According to PBEsol, Au2 Pd1 Zn6 (C2/m) (remark: without LO-TO splitting) has a maximum zone-center phonon frequency (no LO-TO splitting) of 193 1/cm.